When a surface O atom (bonded to Si, and to Zr of the adsorbate; 0.2 Å below the adsorbate-free surface's top heavy atom) beside the adsorbed product of the step O-Zr(C5H5)(NMe2)2* + O3 → O-Zr(C5H5)(NMe2)(NMeCH2-OOOH)* (earlier: ZrCp(NMe2)3 binds at O-H and loses NMe2 as HNMe2) on silanol-terminated SiO₂ (α-cristobalite, (101) face) with 4.9 single ≡Si–OH sites per nm² (coverage 0.61 × 10¹⁴ cm⁻²) is calculated with r2SCAN+rVV10 (remark: the product may have lower forms), the oxygen–silicon bond length is 1.61 Å and the O–Zr bond length to the adsorbate is 1.99 Å.